4H-SiC, Rh-for-C substitution, 4H polytype, C k site, charge state -1, Rh relaxed off-site, free-carrier scattering neglected, defect concentration 1×10²⁰ cm⁻³ by HSE06 (partly with r²SCAN force constants) + T-matrix and Boltzmann transport (remark: the same calculation in r2SCAN missed its lab check on dopants that give free carriers; the defect's scattering is probably a little low; from a small supercell, whose images affect the defect strongly) → κL (⊥ c, 300 K) 153 W/(m·K), c-axis lattice thermal conductivity κL at 300 K 137 W/(m·K)